Calculated properties

- NiMnPt2Co4Cu4 in I4/mmm: MACE-MPA-0 (machine-learned potential) bulk modulus 165 GPa
- Be2Si2Bi3Sb in C2: DFT-HSE06 directionally averaged hole effective mass (harmonic mean) 0.134 m₀, energy relative to the composition-weighted average of BeSiSb2 and BeSiBi2 in their I-42d forms 1.072 meV atom⁻¹
- Co2BaC2 in I4/mmm: PET-OMat-S (machine-learned potential) mean atomic volume 13.7 Å3/atom
- InRu3V2 in P4/mmm: AM05 density of electronic states g(E) within roughly 0.2 eV on either side of the Fermi level 0.923 states/eV per atom
- delafossite CuLaO2, uniaxially strained by +3% along [11-20]: DFT-r2SCAN E(ε) − E(0) 5.838 meV atom⁻¹, longitudinal stress in uniaxial tension (+) or compression (−) 3.433 GPa
- Al3GaAsSb3 in P3m1: DFT-HSE06 calculated energy gap 0.27 eV
- Sb2InGaS6 in R3: SCAN+rVV10 directionally averaged hole effective mass (harmonic mean) 0.651 m₀
- CaAuAs in I41md: DFT-r2SCAN density of electronic states g(E) within roughly 0.2 eV on either side of the Fermi level 0.274 states/eV per atom